Simulation summary

Within a mean-field microkinetic model on rev-vdW-DF2 (worse than guessing on published processes), thermal ALD of Mo on Mo(110) from MoO2Cl2, then CH3CH2I, then H2 (doses: 10 Pa for 2 s then 100 Pa for 10 s then 100 Pa for 10 s, with 5 s purges) (remark: this model missed its lab check; saturation is unsure, as dense layers rebuild the surface; no growth of Mo; that may be false, as this functional puts deposition too far uphill; not yet steady) is found to have a net growth per cycle (GPC) of Mo at 100 °C of 0.00 atoms/nm².